Task: estimate the r2SCAN meta-GGA result for the (101) surface of D023 TiAl3 (space group I4/mmm) (ending in Al over Al, Al and Ti and, on the other side, ending in Al over Al and Ti).
Answer: average surface energy 1.95 J m⁻² and mean tensile surface stress averaged over in-plane directions 2.0 N/m

Q: What does r2SCAN meta-GGA give for the D023 HfAl3(101) surface (space group No. 139) (outermost layer Al, subsurface Al, Al and Hf and, on the other side, outermost layer Al, subsurface Al and Hf)?
A: The average surface energy is 1.88 J m⁻² and the mean tensile surface stress averaged over in-plane directions is 1.9 N/m.

Q: What does r2SCAN meta-GGA give for the (110) surface of tetragonal Mo5Si3 (space group I4/mcm) (ending in 2 Si over 2 Mo and, on the other side, ending in 2 Mo over Si)?
A: The average surface energy is 2.53 J m⁻² and the mean tensile surface stress averaged over in-plane directions is 3.2 N/m.

Q: What does r2SCAN+rVV10 give for the La3ZrSb5(0001) surface (space group No. 193) (outermost layer ZrSb (out of ZrSb2), subsurface La3Sb3 and, on the other side, outermost layer Sb (out of ZrSb2), subsurface La3Sb3)?
A: The average surface energy is 1.09 J m⁻² and the mean tensile surface stress averaged over in-plane directions is 0.2 N/m.

Task: estimate the r2SCAN meta-GGA result for the Sr2PtCuP2(10-11) surface (space group No. 187) (outermost layer half a layer of Sr, subsurface Pt and, on the other side, outermost layer half a layer of Sr, subsurface Cu).
Answer: average surface energy 0.99 J m⁻² and mean tensile surface stress averaged over in-plane directions 0.3 N/m

Task: estimate the r2SCAN+rVV10 result for the Y6Se5(001) surface (space group No. 12) (outermost layer 2 Se, subsurface 3 Y and, on the other side, outermost layer 3 Y, subsurface 3 Se).
Answer: average surface energy 1.19 J m⁻² and mean tensile surface stress averaged over in-plane directions 0.9 N/m

Task: estimate the r2SCAN meta-GGA result for the Ta3S5(21-2) surface (space group No. 1) (outermost layer TaS5, subsurface 5 Ta and, on the other side, outermost layer 5 S, subsurface 5 Ta).
Answer: average surface energy 1.36 J m⁻² and mean tensile surface stress averaged over in-plane directions 0.5 N/m

Q: What does r2SCAN meta-GGA give for the (211) surface of Ca3Ni4Ga4 (space group I-43m) (ending in Ga over 2 Ga and, on the other side, ending in CaNiGa over 2 Ni)?
A: The average surface energy is 1.29 J m⁻² and the mean tensile surface stress averaged over in-plane directions is 0.9 N/m.

Q: What does r2SCAN+rVV10 give for the La3Au3Sb4(211) surface (space group No. 220) (outermost layer Sb, subsurface La and, on the other side, outermost layer Au, subsurface 2 Sb)?
A: The average surface energy is 1.15 J m⁻² and the mean tensile surface stress averaged over in-plane directions is 1.2 N/m.

Q: What does r2SCAN meta-GGA give for the Sc7AsS5(001) surface (space group No. 63) (outermost layer half a layer of S, subsurface Sc and S and, on the other side, outermost layer half a layer of S, subsurface Sc)?
A: The average surface energy is 1.02 J m⁻² and the mean tensile surface stress averaged over in-plane directions is 0.8 N/m.

Q: What does r2SCAN meta-GGA give for the TaP(103) surface (space group No. 109) (outermost layer Ta, subsurface TaP and, on the other side, outermost layer P, subsurface TaP)?
A: The average surface energy is 2.51 J m⁻² and the mean tensile surface stress averaged over in-plane directions is 1.5 N/m.

Q: What does r2SCAN+rVV10 give for the (001) surface of La3Y2ScTe6 (space group C2/m) (ending in Te over Sc and, on the other side, ending in La over Te)?
A: The average surface energy is 0.96 J m⁻² and the mean tensile surface stress averaged over in-plane directions is 0.7 N/m.